Ca2LaSnN (P4/mmm), (100) surface by r²SCAN+rVV10 => surface energy 1.2 J/m²
BaRu$_4$Sn$_6$ (I$\bar{4}$2m, tetragonal), (103) surface plane by RPBE => surface energy 1.0 J/m²
ThSi2-type YSi2 (I41/amd), (103) surface by r²SCAN+rVV10 => surface energy 0.8 J/m²
Ba$_2$La$_2$Se$_5$ (Cmcm, orthorhombic), (001) surface plane by r²SCAN+rVV10 => surface energy 0.6 J/m²
Cu2GeTe2S (Imm2), (121) surface by r²SCAN+rVV10 => surface energy 0.5 J/m²
Ni2In-type Zr$_2$Al, (0001) surface plane by r²SCAN+rVV10 => surface energy 2.1 J/m²
B2 CaCd (Pm-3m), (211) surface by r2SCAN => surface energy 0.8 J/m²
Ti$_2$GeC MAX phase, (10$\bar{1}$0) surface plane by r²SCAN+rVV10 => surface energy 2.1 J/m²
trirutile CoTa$_2$O$_6$, (103) surface plane by r2SCAN => surface energy 1.3 J/m²
stannite Cu2ZnGeS4 (I-42m), (102) surface by r²SCAN+rVV10 => surface energy 0.7 J/m²
ZnSiBi$_2$ (I$\bar{4}$2d, tetragonal), (110) surface plane by r2SCAN => surface energy 0.5 J/m²
BaCu4S4 (P-3m1), (01-11) surface by r2SCAN => surface energy 0.2 J/m²
La$_6$As$_5$Te (C2/m, monoclinic), (10$\bar{1}$) surface plane by PBEsol => surface energy 0.6 J/m²
MgZn$_4$O$_5$ (Cmc2$_1$, orthorhombic), (100) surface plane by r2SCAN => surface energy 1.2 J/m²
Co$_4$Ga$_3$Ge (P4/mmm, tetragonal), (104) surface plane by r2SCAN => surface energy 1.4 J/m²
Hf$_5$Co$_2$Sb$_2$ (Cmcm, orthorhombic), (001) surface plane, spin-paired calculation by r2SCAN => surface energy 1.0 J/m²